{"compound": "In6P2As3Sb", "space_group": "Pmm2", "method": "PBEsol", "bulk modulus B [GPa]": 56}
{"compound": "InAl₂P₂Sb", "space_group": "#8", "method": "PET-OMat-S (machine-learned potential)", "bulk modulus B [GPa]": 58}
{"compound": "Fr2CsHF2", "space_group": "C2/m", "method": "PBEsol", "bulk modulus B [GPa]": 18}
{"compound": "SrPbTeO₆", "space_group": "#149", "method": "MACE-MPA-0+D3(BJ) (machine-learned potential)", "bulk modulus B [GPa]": 81}
{"compound": "Ni6Cu2C", "space_group": "Fm-3m", "method": "HSE06", "bulk modulus B [GPa]": 196}
{"compound": "CrMo2Si", "space_group": "Ama2", "method": "PBEsol", "bulk modulus B [GPa]": 264}
{"compound": "CsKLi₄LaAcAs₄", "space_group": "#8", "method": "PET-MAD-S 1.6 (machine-learned potential)", "bulk modulus B [GPa]": 29}
{"compound": "TaPdSi", "space_group": "P-62m", "method": "MACE-MPA-0 (machine-learned potential)", "bulk modulus B [GPa]": 210}
{"compound": "TaO₂At", "space_group": "#63", "method": "r2SCAN+D3(BJ)", "bulk modulus B [GPa]": 63}
{"compound": "LaPd2Ga", "space_group": "P63/mmc", "method": "PBEsol", "bulk modulus B [GPa]": 98}
{"compound": "Ag2Sc2S3Se", "space_group": "C2", "method": "PET-MAD-S 1.6 (machine-learned potential)", "bulk modulus B [GPa]": 54}
{"compound": "RbKSc₂S₄", "space_group": "#187", "method": "PET-OMAD-S (machine-learned potential)", "bulk modulus B [GPa]": 51}
{"compound": "SnPbSSe", "space_group": "#8", "method": "MACE-MPA-0 (machine-learned potential)", "bulk modulus B [GPa]": 37}
{"compound": "Ta₂CrCo₃", "space_group": "#166", "method": "r2SCAN", "bulk modulus B [GPa]": 270}
{"compound": "SrAlLaIn", "space_group": "P4mm", "method": "PBEsol", "bulk modulus B [GPa]": 41}
{"compound": "Ba₂Zn₂SiIn", "space_group": "#187", "method": "PBEsol", "bulk modulus B [GPa]": 40}